{"formula": "tetragonal MnPd2F6", "sg": "P42/mnm", "xc": "r2SCAN", "cell volume per atom [Å³ per atom]": 13.6}